- H-terminated Si(100)-(2×1) (one H per dimer atom), band of the Si-C stretch of CH2 bonded to C and Si (mixed with the skeletal bend at Si bonded to C, two Cl and Si; one mode per cell) at the reacting site after the step Si-H* + Si(nPr)Cl3 → Si-Si(nPr)Cl2* + HCl, cell area 1.2 nm²: r²SCAN+rVV10 (remark: not checked against measurements; this method's intensities are noisy on Si and Ge, and weak ones by twofold or more; the product may have lower forms) infrared intensity I$_{⊥}$ (per cell, field perpendicular to the surface plane) 8.0 km/mol